## NiSi (nickel monosilicide) (#62), freestanding 0.51 nm thick membrane with (100) surface orientation, made, 8 atomic layers thick, Si surface and Ni subsurface layers on each side, 0.87 Å apart before relaxation
RPBE on rescaled r²SCAN geometries results
N(EF): 0.649 states/(eV atom)

## the gas-phase dissociative ionization e⁻ + NHEt → CH2=NH + CH3⁺ + 2 e⁻, parent molecule: ethylaminyl radical
PBE0-D3(BJ)//ωB97X-D3(BJ) results
remark: not checked against measurements
thermodynamic threshold (T = 0 K): 11.05 eV

## an O vacancy holding one H in amorphous In-Ga-Zn oxide (In:Ga:Zn = 4:1:1), charge +1, with H bonded to In at 1.87 Å, Zn at 2.18 Å, In at 2.30 Å, and 2.73 Å from the nearest O
r²SCAN results
remark: a learned potential made the glass; this method's wavenumbers just missed their lab check
highest harmonic vibrational frequency of H: 1292 cm⁻¹
H Bader charge: -0.48 e

## bare α-Al2O3 (0001) substrate, O atom (in C5HF6O2; bonded to C, and to Al of the surface; one of 2 alike) of reacted hexafluoroacetylacetone (enol) (split into C5HF6O2 (on Al) and H (on O)), surface coverage 0.73 nm⁻²
r²SCAN on r²SCAN+rVV10 geometries results
remark: other products may be lower
Bader charge on O in the ground state: -1.31 e

## reaction BCl2(NH3)(g) + e⁻ → BCl(NH3)⁻(g, weakly bound fragment complex) + Cl(g)
CCSD(T)//ωB97X-D3(BJ) results
remark: not checked against measurements
thermodynamic threshold (T = 0 K): 4.27 eV

## a-InGaZnO (In:Ga:Zn = 1:1:2) with one O atom replaced by Cl, first coordination shell of the O site before defect formation: In 2.04 Å, Zn 2.07 Å, Zn 2.10 Å, In 2.17 Å
HISS results
remark: a learned potential made the glass; not checked against measurements; one site in one model; includes a lasting rearrangement of the glass
reaction energy ΔE for V_O (charge 0) + ½Cl2 → filled site (charge +1) with EF at the conduction band minimum (negative if favourable): -2.04 eV
reaction energy ΔE for V_O (charge +2) + ½Cl2 → filled site (charge +1) with EF at the conduction band minimum (negative if favourable): -4.10 eV

## one O atom filling a monovacancy 3.0 Å beneath the Ru(10-10) surface, O shifts off the site during geometry optimization
RPBE on rescaled rev-vdW-DF2 geometries results
remark: the same calculation in rev-vdW-DF2 missed its lab check on pure metals
O-for-Ru substitutional energy with μ(O) = E(H2O, gas) − E(H2, gas) and μ(Ru) = E(solid Ru) per atom: 3.98 eV
energy change on moving the impurity to this site from an equivalent site 4.6 Å below the surface: -0.02 eV

## gas-phase reaction Ti(NHtBu)4 → Ti(NH2)(NHtBu)3 + Me2C=CH2
r²SCAN-D4//PBE0-D3(BJ) results
remark: not checked against measurements
enthalpy change of the reaction at 298 K: 64.9 kJ/mol

## fluorinated MgO(111), with 13.1 bridging F per nm², recoil ejection of MgF from the surface, kick along the outward normal to the group MgF as a whole with ligands that it shared with its neighbours, which has 3 Mg-O, 2 Mg-F and 2 F-Mg bonds to the surface and whose Mg lies 0.96 Å below the highest atom, 0.91 nm² cell at 0 K
PBEsol on r²SCAN geometries results
remark: not checked against measurements
frozen-fragment dissociation energy for loss of neutral MgF: 10.39 eV

## isolated slab with 8 metal-atom layers built from bulk ferroelectric Pca21 ZrO2 in the (111) orientation, c-axis polarization, per 46 Å² cell: 1 extra F⁻ on the positive side, 1 F in place of O on the negative side
r²SCAN+rVV10 results
remark: not checked against measurements
interlayer spacing between cation layers 7 and 8 (numbered from the positively polarized surface): 2.955 Å

## Cu adatom on Pd(100)
RPBE results
remark: the same calculation in r2SCAN+rVV10 missed its lab check on metal adatoms; the slab's magnetism may be an artefact
adatom binding energy relative to the free atom (negative = bound): -2.809 eV

## reaction Rh(acac)3* → Rh(CH3C(O)CHC(CH2)O)(acac)2* + H* on Rh(111) precovered with 5.7 CO per nm², 1.57 nm² cell, acac: acetylacetonate
harmonic transition-state theory on RPBE//rev-vdW-DF2 results
remark: may be too fast, as any rise to the separated fragments isn't counted; the reactant is unbound in this method, so this means little
decadic logarithm of the forward rate coefficient in s⁻¹ at 200 °C: 9.6
decadic logarithm of the forward rate coefficient in s⁻¹ at 300 °C: 10.2
decadic logarithm of the forward rate coefficient in s⁻¹ at 400 °C: 10.6